First-principles data

r2SCAN+rVV10 predicts that copper dinitrate (Cu(NO<sub>3</sub>)<sub>2</sub>) (P-1, no. 2) has a formation energy of -0.41 eV per atom. As measured, Cu(NO3)2 (phase not stated) has a formation enthalpy of -73.4 kcal/mol (298 K).

r²SCAN gives Y5Sc4Al4 (C2/m) a formation energy of -0.29 eV per atom.

r²SCAN predicts that In<sub>5</sub>Rh<sub>6</sub>Ta (Cmmm, no. 65) has a formation energy of -0.53 eV per atom.

r²SCAN predicts that InBa (I4/mmm, no. 139) has a formation energy of -0.57 eV per atom.